Simulation summary

optB88-vdW run on 1T-PtSe2 (P-3m1), neutral hydrogen in an interstitial position (H_i), cell size N_atoms = 27 finished: electronic DOS in a window of about ±0.4 eV centered on the Fermi energy = 0.264 states/eV per atom
PBEsol run on Al3Hf3Nb2 (P63/mcm) finished: electronic DOS in a window of about ±0.4 eV centered on the Fermi energy = 0.716 states/eV per atom
PBE+D3(BJ) run on Janus PtSSe (P3m1), neutral platinum-site vacancy (V_Pt), cell size N_atoms = 27 (remark: doubtful) finished: electronic DOS in a window of about ±0.4 eV centered on the Fermi energy = 0.261 states/eV per atom
PBE run on CaCuMgS3 (P-62m) (remark: doubtful) finished: electronic DOS in a window of about ±0.4 eV centered on the Fermi energy = 0.511 states/eV per atom
PBE run on CInTi2 (P63/mmc), neutral carbon interstitial (C_i), cell size N_atoms = 32 finished: electronic DOS in a window of about ±0.4 eV centered on the Fermi energy = 0.434 states/eV per atom
PBE run on LiO2Ti (I41/amd), lead incorporated on the lithium sublattice (Pb_Li), dopant: Pb, 12.5% finished: electronic DOS in a window of about ±0.4 eV centered on the Fermi energy = 0.415 states/eV per atom
r2SCAN run on GeSi3Ti4 (Fmmm), neutral silicon-site vacancy (V_Si) (next to 2 Ge, 2 Si and 8 Ti), cell size N_atoms = 32 finished: electronic DOS in a window of about ±0.4 eV centered on the Fermi energy = 0.641 states/eV per atom
PBE+D3(BJ) run on Se4SnTa (P-3m1), aluminum incorporated on the tin sublattice (Al_Sn), substituted fraction x = 1/4 finished: electronic DOS in a window of about ±0.4 eV centered on the Fermi energy = 0.390 states/eV per atom